First-principles data

With r2SCAN+rVV10, we obtain for AlNbO4 (space group Cmmm) (+1% biaxial strain in the (100) plane) a theoretical energy gap of 2.0 eV.
Calculations on Ba₂SrSc₄O₉ (space group R-3m) with HSE06 yield a theoretical energy gap of 5.0 eV.
With LDA, we obtain for Ti₃Ir₂CoAl₃ (space group P-62m) a theoretical energy gap of 0.0 eV.
With HSE06, we obtain for Ga₂STe₂ (space group Cc) a theoretical energy gap of 2.3 eV.
With HSE06, we obtain for HfTa₃Ga₂N₂ (space group P3m1) a theoretical energy gap of 0.0 eV.
With RS-DDH, we obtain for LiAg2Ga3O6 (space group C2/m) a theoretical energy gap of 3.0 eV.
Calculations on CdSnS2 (space group Amm2) with r2SCAN+rVV10 yield a theoretical energy gap of 0.0 eV.
With TASK, we obtain for TiZr3SSe7 (space group P3m1) (+1% biaxial strain in the (0001) plane, other dimensions held) a theoretical energy gap of 0.7 eV.
With LDA, we obtain for Hf₃SnSe₈ (space group P-3m1) a theoretical energy gap of 0.0 eV.
With AM05, we obtain for InGa₂AlAs₄ (space group Amm2) a theoretical energy gap of 0.4 eV.
With HSEsol, we obtain for TiRhNiCu (space group Pmmm) a theoretical energy gap of 0.0 eV.
With LDA, we obtain for Na₂BeGeSe₃S (space group P1) a theoretical energy gap of 2.0 eV.
With LDA, we obtain for Co₂PdPt (space group P4/mmm) a theoretical energy gap of 0.0 eV.
With LC-ωPBE, we obtain for As2S2Te (space group R3m) a theoretical energy gap of 5.3 eV.
Calculations on Cu₂InAlSe₄ (space group I-4) (+1.5% biaxial (001) strain at constant perpendicular cell length) with LDA yield a theoretical energy gap of 0.2 eV.
Calculations on SrMg₅As₄ (space group P-3m1) (using the SrMg₅P₄ cell parameters) with WC yield a theoretical energy gap of 1.0 eV.
With HSE06, we obtain for In₂SiO (space group R-3m) a theoretical energy gap of 0.0 eV.
With DD-RSH-CAM+SOC, we obtain for CsTlCu₂Br₃Cl (space group P1) (-2.4% isotropic strain within the (001) plane) a theoretical energy gap of 4.9 eV.
Calculations on NaNbO3 (space group P4mm) with HSE06 yield a theoretical energy gap of 3.1 eV. Measurements on NaNbO3 (perovskite, Pbcm) find a band gap of 3.3 eV.
With PBEsol, we obtain for V₂Au (space group C2/m) ([001] axis strained uniaxially by -0.8%) a theoretical energy gap of 0.0 eV.
With r2SCAN+rVV10, we obtain for W₂STe₃ (space group P-3m1) (remark: doubtful: the gap is so narrow that the bands may be crossed or inverted) a theoretical energy gap of 0.1 eV.
Calculations on Hg₃Sn₂Se₂Te₃ (space group R3m) with HSE06 yield a theoretical energy gap of 0.0 eV.
With r2SCAN+D3(BJ), we obtain for YbOCl (space group R-3m) (remark: doubtful: two programs disagree under rVV10) a theoretical energy gap of 0.0 eV.
Calculations on LuScB2O6 (space group R-3) with PBEsol yield a theoretical energy gap of 4.5 eV.
With vdW-DF-C09, we obtain for HfRu2Ge (space group Fm-3m) a theoretical energy gap of 0.0 eV.
Calculations on CsCP (space group R3m) with HISS+SOC yield a theoretical energy gap of 4.8 eV.
Calculations on anti-K2NiF4-type Ca₄P₂O with mBJ yield a theoretical energy gap of 2.0 eV.
With LDA, we obtain for GaAl3Sb4 (space group P-4m2) a theoretical energy gap of 0.8 eV.
With HSE06+D3(BJ), we obtain for Ta₃NbTe₈ (space group R-3m) a theoretical energy gap of 0.0 eV.
With r2SCAN, we obtain for Ca₂MgGa₃ (space group R-3m) (using the Ca₂MgAl₃ cell parameters) a theoretical energy gap of 0.0 eV.
Calculations on CsYHgF₆ (space group P312) ([0001] axis strained uniaxially by +2%) with HSE12+SOC yield a theoretical energy gap of 5.9 eV.
With HSE06, we obtain for Ag₂SnPbBr₆ (space group Cm) (-1% isotropic strain within the (001) plane) a theoretical energy gap of 3.5 eV.